First-principles data

An O vacancy (charge -2; 2.0 Å into the amorphous SiO2 from the interface; nearest its centre are Si at 1.1 Å, Si at 1.5 Å and O at 2.1 Å) in a stack of SiO2/4H-SiC(11-20) stack was studied in PBEsol on HSE06 geometries (remark: atoms' shifts narrowly missed their lab check; one small model of the interface; its carriers may lie in a trap of the stack's own; the defect has rebonded away from its first site), where its initial-state O 1s binding energy shift due to the defect, for a single atom 2.8 Å from the defect centre equals -0.83 eV, its initial-state C 1s binding energy shift due to the defect, for a single atom 2.8 Å from the defect centre equals -1.15 eV, its initial-state Si 2p binding energy shift due to the defect, for a single atom 3.1 Å from the defect centre equals -1.49 eV, its initial-state Si 2p binding energy shift due to the defect, for a single atom 3.2 Å from the defect centre equals -1.16 eV, its initial-state O 1s binding energy shift due to the defect, for a single atom 3.5 Å from the defect centre equals -0.60 eV and its initial-state Si 2p binding energy shift due to the defect, for a single atom 3.7 Å from the defect centre equals -0.71 eV.